Simulation summary

[r2SCAN] CsO3 in P2_1/c: formation energy per atom = -0.68 eV/atom
[PBE] RaTe in Fm-3m: formation energy per atom = -1.69 eV/atom
[r2SCAN+D4] (C4H8S2)(C2I2) in C2/m: formation energy per atom = 0.13 eV/atom
[r2SCAN] Al3C4YZr in P6_3mc: formation energy per atom = -0.51 eV/atom
[r2SCAN+U] CoMn3O8 in Pm: formation energy per atom = -1.58 eV/atom
[r2SCAN] ZrNbC2 in I41/amd: formation energy per atom = -0.82 eV/atom
[r2SCAN+rVV10] B4GeO8 in C2/c: formation energy per atom = -2.37 eV/atom
[HSE06] NaGaO2 in I-42d: formation energy per atom = -1.93 eV/atom
[vdW-DF-cx] O5PbSb2Tl2 in Imm2: formation energy per atom = -1.04 eV/atom
[r2SCAN] MnPd2Sc in P4_2/mmc: formation energy per atom = -0.69 eV/atom
[PBE] GeNaO5Ta in C2/c: formation energy per atom = -2.28 eV/atom
[r2SCAN] Hf2Co2In in Cmmm: formation energy per atom = -0.30 eV/atom